{"compound": "WO3", "space_group": "P63/mcm", "system": "N substituting for O (next to 1 W), 1 in 18", "method": "optB86b-vdW", "remark": "doubtful", "computed widest gap near the Fermi level [eV]": 0.406, "measured": "WO3 (P21/c): band gap = 2.7 eV (n-type)"}
{"compound": "titanium copper silicide Ti3Cu4Si4", "space_group": "Immm", "method": "PBEsol", "volume [Å³/atom]": 13.3}
{"compound": "Sc5GeTe5", "space_group": "C2/m", "system": "(100) facet, slab thickness = 18.1 Å", "method": "HSE06", "remark": "doubtful: it includes the strain energy of another functional's geometry", "surface energy [J/m2]": 0.96}
{"compound": "vanadium nitride V3N2", "space_group": "R-3c", "system": "(0001) facet, slab thickness = 9.4 Å", "method": "OFR2", "remark": "doubtful: it includes the strain energy of another functional's geometry", "surface energy [J/m2]": 2.88}
{"compound": "Nb3TiC2P2", "space_group": "P3m1", "system": "sulfur substituting for phosphorus (S_P) (next to 3 Nb and 3 Ti), 1-in-8 replacement", "method": "HSE06", "substitution energy [eV]": -0.39}
{"compound": "TaPd6Al", "space_group": "P4/mmm", "method": "r2SCAN", "lattice constant a [Å]": 3.911, "lattice constant c [Å]": 7.793, "density [g/cm³]": 11.79, "mean distance to the nearest neighbour [Å]": 2.755, "mean distance from Pd to its 12 nearest neighbours [Å]": 2.762}
{"compound": "chromium gold fluoride CrAuF6", "space_group": "R-3", "method": "r2SCAN", "lattice constant a [Å]": 4.981, "lattice constant c [Å]": 13.97}
{"compound": "Ra2AuO3", "space_group": "Immm", "system": "(001) surface, 13.4 Å film", "method": "r2SCAN", "work function [eV]": 1.32}
{"compound": "calcium yttrium telluride CaY2Te3", "space_group": "Immm", "method": "PBEsol", "volume [Å³/atom]": 28.8}
{"compound": "Al2Cu", "space_group": "P21/m", "method": "BEEF-vdW", "density of states within about 0.2 eV of the Fermi level [states/eV per atom]": 0.302}
{"compound": "bismuth telluride Bi2Te3", "space_group": "Pnma", "system": "free-standing 2D crystal, 2-layer", "method": "LDA", "remark": "doubtful", "electron effective mass [m_e]": 0.12}
{"compound": "Ag3AsS4", "space_group": "I-42m", "method": "PET-OMat-S+D3(BJ) (machine-learned potential)", "lowest optical phonon at the zone centre (negative if imaginary) [cm⁻¹]": 19.28}